formula; space group; system; theory; remark; result; lab value
Rb2LiTlI4; P2/m; -; SevenNet-0+D3(BJ) (machine-learned potential); -; "G_VRH 5.78 GPa; Hill Young's modulus EH 14.83 GPa; Hill-averaged Poisson ratio 0.282; vL (polycrystal) 2.062 km s⁻¹; S-wave velocity of the polycrystalline material 1.137 km s⁻¹; elastic Debye temperature θD 109.2 K"; -
CsCaCO3F; P-6m2; on the lattice of CsPbCO3F; r2SCAN; -; "lowest zone-center optical phonon frequency (negative if imaginary) -145.9 cm-1; ε∞ (isotropic average) 2.402; long-wavelength refractive index n∞ averaged over polarisation directions 1.550; signed birefringence (nε − nω) -0.106"; -
KNaCdSn; F-43m; -; PET-MAD-S 1.6 (machine-learned potential); without LO-TO splitting; top zone-centre optical mode 161 cm-1; -
Sr4AgAu3Bi4; Cm; -; PBEsol; -; theoretical band gap 0.00 eV; -
MgHgZn2Te4; P3m1; (0001)-plane biaxial strain: -1%; PBEsol; without LO-TO splitting; top zone-centre optical mode 277 cm-1; -
YInO3; Pnma; at 4.5 GPa; r2SCAN; -; "longest In–X distance (X = first-shell neighbor) 2.181 Å; ΔV/V -2.624 %"; -
In5PAs2Sb2; R3m; -; r2SCAN; -; E_form -0.29 eV atom⁻¹; -
YMnCoGe2; F222; -; HSE06; doubtful: the cell isn't fully relaxed; total magnetic moment per atom 1.15 μB per atom; -
BeMn3O6; R3; -; PBEsol; -; E_form -1.90 eV atom⁻¹; -
NaZn2AlS4; I-42m; -; HSE06; -; atomic volume 21.3 A^3/atom; -
CsH2I; Pmmn; -; SCAN+rVV10; -; E_form -0.95 eV atom⁻¹; -
Fe8B3C; P422; -; PBEsol; -; "S-wave velocity of the polycrystalline material 4.275 km s⁻¹; elastic Debye temperature θD 692.2 K"; -
CaCrMnP2; I-4m2; (100)-plane biaxial strain: +3%; r2SCAN; doubtful; lowest zone-center optical phonon frequency (negative if imaginary) 114.8 cm-1; -
Sc2Se3 (scandium sesquiselenide); R-3c; cell parameters taken from Sc2S3; LDA; -; theoretical min. direct gap 0.499 eV; unstrained Sc2Se3 (Fddd): band gap = 2.13 eV
Ga3AlP2As2; P3m1; -; PBEsol; doubtful; "ε∞ (isotropic average) 10.95; long-wavelength refractive index n∞ averaged over polarisation directions 3.309"; -
Ta4Ti2C3; P31m; -; r2SCAN; -; atomic volume 13.5 A^3/atom; -
Ga3AlP4; R3m; -2.4% uniaxial strain along [0001]; r2SCAN; -; "strain energy 6.565 meV/atom; σ (uniaxial, tension positive) -4.197 GPa"; -
Hg3ZnSTe3; R3m; -; Stillinger-Weber (force field); -; "G_VRH 16.84 GPa; Hill Young's modulus EH 45.37 GPa; C11 74.34 GPa; C12 38.69 GPa; C13 35.46 GPa; C33 75.82 GPa"; -
AgNCO; Cmcm; (100) biaxial strain, ε∥ = +2%, ε⊥ = 0; HSE06+D3; "doubtful: it relaxed to a cell whose proportions differ from the given one's by over 8%; without LO-TO splitting"; top zone-centre optical mode 2283 cm-1; -
TaNbCr4; F-43m; -; PBEsol; -; E_form -0.08 eV atom⁻¹; -
Mg2NH; R-3m; -; HSE06; -; atomic volume 11.0 A^3/atom; -
MgMoRh2; P4/mmm; -; LDA; -; atomic volume 14.3 A^3/atom; -
MoAs2; Cmc21; -; PBEsol; -; compression modulus 158 GPa; -
Hf3ZrIn2C2; P3m1; -; r2SCAN; -; E_form -0.85 eV atom⁻¹; -